{"compound": "orthorhombic HFeSe2", "space_group": "Pnnm", "system": "biaxial ε_∥ = -1%, (001) plane", "method": "DFT (PBE)", "highest spin magnetic moment among all atomic sites [μB]": 0.799, "E_strain [meV per atom]": 1.532, "average in-plane normal stress (+ tensile, − compressive) [GPa]": -1.993}
{"compound": "NbAl2", "space_group": "I4/mmm", "method": "PET-OMAD-S (machine-learned potential)", "mean atomic volume [Å^3/atom]": 16.2}
{"compound": "rhombohedral Zn5Sn2S6Se", "space_group": "R3m", "method": "DFT (PBE)", "calculated minimum vertical band gap [eV]": 0.655}
{"compound": "rhombohedral Ni2P2S3Se3", "space_group": "R3", "method": "r2SCAN meta-GGA", "magnetic moment [μB per atom]": 0.00}